Simulation summary

r2SCAN gives an O atom (bonded to 1 Ga and 3 Zn; 3.48 Å from the defect) at interstitial H (charge +1; as a hydroxyl; nearest metals Ga at 2.3 Å, Zn at 2.4 Å, Zn at 2.5 Å, Ga at 2.6 Å and Zn at 3.2 Å) in a-InGaZnO4 cooled at a rate of 3 × 10¹² K/s (remark: such values missed their lab check; a learned potential made the glass; the sign means little, as η is near 1) a ¹⁷O NMR quadrupolar coupling parameter C_Q of 1.46 MHz and an asymmetry parameter of the nuclear quadrupole interaction of 0.93.
HSE06 on r²SCAN geometries predicts that an O atom (bonded to 2 In, 1 Ga and 1 Zn at 1.90 to 2.37 Å) in amorphous In-Ga-Zn-O (In:Ga:Zn = 4:2:3) (non-defective cell, melt-quench realization 3) (remark: such values missed their lab check; a learned potential made the glass) has a ¹⁷O NMR quadrupolar coupling parameter C_Q of 2.30 MHz.